Calculated properties

## HfPt3Se5Te3 (P3m1), Vac_Pt^{0} (site 3 of 3), simulation box of 36 atoms
EV93 results
density of states within about 0.4 eV of the Fermi level: 0.346 states/eV per atom

## BaCu2Ga5 (Immm), Co_Cu, 1 out of 8
optPBE-vdW results
remark: doubtful: it includes the strain energy of another functional's geometry
substitution energy: -0.25 eV

## Ca3Ag4Al7 (P-1), Vac_Ca^{0} (17-fold site), 28-atom host supercell, chemical potentials taken from the elemental phases
r2SCAN meta-GGA results
formation energy: 2.54 eV

## Sc2AgGa (Fm-3m), neutral C interstitial, 32-atom cell, from the pure elements
vdW-DF results
remark: doubtful: it includes the strain energy of another functional's geometry
formation energy: 0.42 eV

## TiNi5Si (P4/mmm), Vac_Ni^{0} (11-fold site), simulation box of 28 atoms
vdW-DF-cx results
density of states within about 0.4 eV of the Fermi level: 0.403 states/eV per atom

## V4W3Cr (P4/mmm), (110) face, 10.7 Å slab
r2SCAN meta-GGA results
surface energy: 3.08 J/m2

## ordered Cs0.5K0.5O4Cl (R-3m)
r2SCAN meta-GGA results
shear modulus (Hill average): 6.52 GPa
Young's modulus (Hill average): 17.40 GPa
elastic constant C11: 26.22 GPa
elastic constant C12: 13.06 GPa
elastic constant C13: 15.23 GPa
elastic constant C33: 19.17 GPa

## CaBiS2Cl (C2/m), (100) face, 19.7 Å slab
BEEF-vdW results
ionization energy: 5.60 eV